DFT results

PBE0-D3(BJ) run on gaseous [Y(NH2)3]2 finished: shortest Y–N bond distance between the central atom and a ligand = 2.169 Å, maximum Y-N distance between the central atom and its ligands = 2.413 Å, intrinsic atomic orbital (IAO) charge of the central Y atom = 1.33 e, q_Bader(Y), central atom = 2.16 e, interatomic distance between the two central atoms = 2.914 Å